At the HSE06 on r2SCAN geometries level, an O atom (bonded to 1 Ga and 3 Zn; 3.01 Å from the defect) at interstitial H (charge -1; as H on metal; nearest metals Zn at 1.6 Å, Zn at 1.7 Å, Ga at 2.3 Å, Zn at 2.8 Å and In at 3.1 Å) in non-crystalline In–Ga–Zn oxide with [In]:[Ga]:[Zn] = 1:3:6 (remark: such values missed their lab check; a learned potential made the glass; usually not the lowest form at this charge) shows a C_Q(¹⁷O) of 2.51 MHz.
At the LAK on r2SCAN geometries level, an O atom (bonded to 1 In, 1 Ga and 1 Zn; 3.09 Å from the defect) at interstitial H (charge -1; as H on metal; nearest metals Zn at 1.7 Å, In at 2.0 Å, Zn at 2.4 Å, Zn at 3.1 Å and Ga at 3.3 Å) in non-crystalline In–Ga–Zn oxide with [In]:[Ga]:[Zn] = 1:1:4 (remark: such values missed their lab check; a learned potential made the glass; usually not the lowest form at this charge) shows a C_Q(¹⁷O) of 4.73 MHz.
At the LAK on r2SCAN geometries level, an O atom (bonded to 1 In and 2 Ga; 3.57 Å from the defect) at an O vacancy holding two H (charge +2; as one H on metal and a hydroxyl; the missing O was bonded to 2 In and 1 Ga; nearest metals Ga at 1.8 Å, In at 2.1 Å, In at 3.0 Å, Ga at 3.7 Å and Ga at 3.7 Å) in glassy InGaZnO4 (remark: such values missed their lab check; a learned potential made the glass; the sign means little, as η is near 1) shows a C_Q(¹⁷O) of -3.28 MHz.
At the LAK on r2SCAN geometries level, an O atom (bonded to 3 In and 1 Ga; 3.70 Å from the defect) at interstitial H (charge -1; as H on metal; nearest metals In at 1.8 Å, In at 1.9 Å, Ga at 2.8 Å, Ga at 3.2 Å and In at 3.5 Å) in a-InGaO (In:Ga = 3:1) (remark: such values missed their lab check; a learned potential made the glass; usually not the lowest form at this charge) shows a C_Q(¹⁷O) of 2.73 MHz.
According to r2SCAN, an O atom (bonded to 3 In and 1 Zn; 3.04 Å from the defect) at interstitial H (charge +1; as a hydroxyl; nearest metals Zn at 2.3 Å, In at 2.4 Å, Ga at 2.5 Å, Zn at 2.7 Å and In at 3.0 Å) in non-crystalline In–Ga–Zn oxide with [In]:[Ga]:[Zn] = 4:2:3 (remark: such values missed their lab check; a learned potential made the glass; includes a lasting rearrangement of the glass) has a C_Q(¹⁷O) of 4.23 MHz and an asymmetry ηQ of the quadrupole coupling tensor of 0.44.
At the HSE06 on r2SCAN geometries level, an O atom (bonded to 2 In and 1 Ga at 1.83 to 2.14 Å) in non-crystalline In–Ga–Zn oxide with [In]:[Ga]:[Zn] = 2:2:1 (pristine, quenched model 5) (remark: such values missed their lab check; a learned potential made the glass; the sign means little, as η is near 1) shows a C_Q(¹⁷O) of 5.54 MHz.
At the HSE06 on r2SCAN geometries level, an O atom (bonded to 2 In and 1 Ga; to 2 In, 1 Ga and 1 Zn without the defect; 2.70 Å from the defect) at an O vacancy holding two H (charge 0; as two H on metals; the missing O was bonded to 2 Ga and 1 Zn; nearest metals Ga at 1.9 Å, Zn at 1.9 Å, Ga at 2.2 Å, Ga at 2.8 Å and In at 3.6 Å) in non-crystalline In–Ga–Zn oxide with [In]:[Ga]:[Zn] = 2:1:1 (remark: such values missed their lab check; a learned potential made the glass; includes a lasting rearrangement of the glass) shows a C_Q(¹⁷O) of 5.17 MHz.
According to HSE06 on r2SCAN geometries, an O atom (bonded to 2 In and 2 Zn; 3.09 Å from the defect) at an O vacancy (charge +2; the missing O was bonded to 3 In and 2 Zn; nearest metals In at 2.5 Å, In at 2.5 Å, Zn at 2.5 Å, In at 2.6 Å and Zn at 2.7 Å) in a-InZnO (In:Zn = 1:5) (remark: such values missed their lab check; a learned potential made the glass) has a C_Q(¹⁷O) of 2.64 MHz.
At the r2SCAN level, an O atom (bonded to 1 In and 3 Zn; 2.70 Å from the defect) at an O vacancy (charge 0; the missing O was bonded to 1 Ga and 3 Zn; nearest metals Zn at 1.4 Å, Ga at 1.6 Å, Zn at 2.0 Å, Zn at 2.0 Å and Ga at 3.1 Å) in non-crystalline In–Ga–Zn oxide with [In]:[Ga]:[Zn] = 1:3:2 (remark: such values missed their lab check; a learned potential made the glass; the sign means little, as η is near 1) shows a C_Q(¹⁷O) of -2.34 MHz and an asymmetry ηQ of the quadrupole coupling tensor of 0.98.
At the HSE06 on r2SCAN geometries level, an O atom (bonded to 2 In and 2 Zn; 3.50 Å from the defect) at an O vacancy (charge 0; the missing O was bonded to 2 In and 1 Zn; nearest metals In at 1.7 Å, Zn at 2.0 Å, In at 2.2 Å, In at 3.1 Å and Zn at 3.8 Å) in a-InZnO (In:Zn = 1:1) (remark: such values missed their lab check; a learned potential made the glass; the sign means little, as η is near 1) shows a C_Q(¹⁷O) of 1.69 MHz.